DFT results

Q: What does DFT-r2SCAN give for orthorhombic Fe3Ni5 [Cmmm]?
A: The DOS at E_F is 0.51 per eV per atom.